According to diffusion Monte Carlo on cohesion (with LDA's fixed nodes), SrMg2Sb2 (P-3m1) has a cohesive energy by diffusion Monte Carlo of 2.96 eV per atom.

At the the RPA on formation and cohesion (on r²SCAN's orbitals) level, monoclinic TaMgLaCaO₆ (P2₁, no. 4) shows a formation energy by the RPA of -3.38 eV per atom.

At the r²SCAN+U level, Mg2VO3 (C2/m) shows a shear modulus of 124 GPa and a Young's modulus of 300 GPa.

According to DFT (r2SCAN), the (010) surface plane of brownmillerite In₂Sr₂O₅ (Ima2, no. 46) has an ionization energy of 5.7 eV.

At the DFT (r2SCAN) level, the (101) surface plane of monoclinic AlSrSiN₃ (P2₁, no. 4) shows a surface energy of 1.6 J/m2.

According to PBEsol+DMFT at 600 K, paramagnetic, BaVO3 (Pm-3m) has a mass enhancement by DMFT of 1.70, an electronic heat capacity coefficient γ by DMFT, per formula unit of 8.8 mJ/(mol K²), a largest instantaneous local moment along one axis by DMFT of 1.60 μB, a paramagnet's largest lasting local moment along one axis by DMFT of 0.45 μB and a gap of the paramagnet by DMFT of 0.0 eV.

According to DFT (r2SCAN), the (101) surface plane of orthorhombic lead scandium antimonate (Imm2, no. 44) has a surface energy of 1.1 J/m2.

According to hybrid DFT (HSE06), hexagonal calcium monoaluminate (P6₃22, no. 182) has a calculated least direct gap of 5.10 eV.